crystal  symmetry  functional  remark  energy of mixing from Hf2ZnN and Zr2ZnN in the R-3m structure [meV/atom]
HfZr3Zn2N2  Cm  r2SCAN+SOC  doubtful: it includes the strain energy of another functional's geometry  -5.702